r²SCAN on HSE06 geometries gives B on Si's site next to O on N's site in Si2N2O [Cmc21] (charge +1, spin 1/2, about C1 symmetry, nucleus: Si with 1 O at 1.60 Å and 3 N at 1.69 to 1.82 Å, 1.82 Å from the atom with the most spin) (remark: the isotropic part lacks core polarization) a ²⁹Si a_iso of 22.2 MHz and an anisotropic part b of the silicon-29 hyperfine interaction (where A∥ = a + 2b) of 0.31 MHz.
r²SCAN on HSE06 geometries predicts that a defect pair of a substitutional selenium dopant and a substitutional gold dopant in Si-I (charge 0, spin 1/2, about Cs symmetry, nucleus: Si with 4 Si at 2.36 to 2.37 Å, 3.79 Å from the atom with the most spin, mean of 2 alike) (remark: sensitive to the k-mesh; the isotropic part lacks core polarization) has a ²⁹Si a_iso of -25.3 MHz and an anisotropic part b of the silicon-29 hyperfine interaction (where A∥ = a + 2b) of -3.64 MHz.
r²SCAN on HSE06 geometries gives Si on Hf's site next to interstitial H in HfSiO4 [I41/amd] (charge +2, spin 1/2, about C1 symmetry, nucleus: Si with 5 O at 1.68 to 1.92 Å and 1 Si at 2.51 Å, part of the defect, 3.18 Å from the atom with the most spin) (remark: the isotropic part lacks core polarization) a ²⁹Si a_iso of 1.20 MHz and an anisotropic part b of the silicon-29 hyperfine interaction (where A∥ = a + 2b) of -0.32 MHz.
DD-PBE0 on HSE06 geometries gives a defect pair of magnesium substituting for silicon and gallium substituting for silicon in 4H-SiC (4H polytype, charge 0, spin 3/2, on the hexagonal site of Si and the quasi-cubic site of Si, about Cs symmetry, nucleus: Si with 4 C at 1.86 to 1.88 Å, 3.89 Å from the atom with the most spin, mean of 2 alike) (remark: the isotropic part lacks core polarization) a ²⁹Si a_iso of 8.19 MHz and an anisotropic part b of the silicon-29 hyperfine interaction (where A∥ = a + 2b) of -0.35 MHz.
PBEsol on HSE06 geometries predicts that a defect pair of titanium substituting for silicon and antisite silicon on the nitrogen sublattice in β-Si₃N₄ (charge 0, spin 1/2, on the N site with 3 Si at a mean 1.73 Å, about Cs symmetry, nucleus: Si with 3 N at 1.85 to 1.99 Å, part of the defect, 2.64 Å from the atom with the most spin) (remark: the isotropic part lacks core polarization) has a ²⁹Si a_iso of 8.94 MHz and an anisotropic part b of the silicon-29 hyperfine interaction (where A∥ = a + 2b) of -3.28 MHz.
r²SCAN on HSE06 geometries gives Ir on Si's site in α-quartz SiO2 [P3221] (charge -2, spin 1/2, about C1 symmetry, nucleus: Si with 4 O at 1.58 to 1.64 Å, 3.04 Å from the atom with the most spin) (remark: the isotropic part lacks core polarization) a ²⁹Si a_iso of 4.83 MHz and an anisotropic part b of the silicon-29 hyperfine interaction (where A∥ = a + 2b) of -0.90 MHz.
PBEsol on HSE06 geometries predicts that Ni on Si's site in zinc-blende SiGe [F-43m] (an ordered alloy, charge -1, spin 1/2, about Cs symmetry, nucleus: Si with 4 Ge at 2.40 to 2.43 Å, 3.71 Å from the atom with the most spin, mean of 2 alike) (remark: not the lowest state that a search found; not HSE06's ground state; the isotropic part lacks core polarization) has a ²⁹Si a_iso of -15.1 MHz and an anisotropic part b of the silicon-29 hyperfine interaction (where A∥ = a + 2b) of -2.04 MHz.
DD-PBE0 on HSE06 geometries gives N on O's site in ZrSiO4 [I41/amd] (charge +2, spin 1/2, about C1 symmetry, nucleus: Si with 4 O at 1.60 to 1.78 Å, 2.58 Å from the atom with the most spin) (remark: a lower, rearranged state exists; the isotropic part lacks core polarization) a ²⁹Si a_iso of -24.4 MHz and an anisotropic part b of the silicon-29 hyperfine interaction (where A∥ = a + 2b) of -3.56 MHz.